Task: estimate the rVV10 result for orthorhombic WMoSSe<sub>3</sub> (space group #31).
Answer: calculated largest gap near E<sub>F</sub> 0.796 eV and calculated gap between the highest occupied and lowest unoccupied levels 0.796 eV

Task: estimate the HSE06@PBE result for the point defect Va<sub>F</sub><sup>×</sup> in perovskite KMgF<sub>3</sub> (40-atom supercell).
Answer: calculated largest gap near E<sub>F</sub> 6.594 eV, calculated gap between the highest occupied and lowest unoccupied levels 1.808 eV, net spin magnetisation per cell 1 μB and maximum spin magnetic moment on a single atom 0.038 μB